Crystal & System & Functional & Remark & DOS(E$_{F}$) of cation plane 13 [per eV per cation] & DOS(E$_{F}$) of cation plane 14 [per eV per cation] & DOS(E$_{F}$) of cation plane 15 [per eV per cation] & DOS(E$_{F}$) of cation plane 16 [per eV per cation] \\
\hline
tetragonal PbTiO$_{3}$(001) thin film (space group P4mm) with chromium (001) top and bottom electrodes shorted together & 16 cation planes thick, ending in TiO2 below and PbO above, bcc Cr strained to fit the film, abrupt single-domain model, polarized toward the top interface, planes counted from the interface that the polarization points away from & r2SCAN+rVV10 & not checked against measurements & 0.097 & 0.013 & 0.88 & 0.13 \\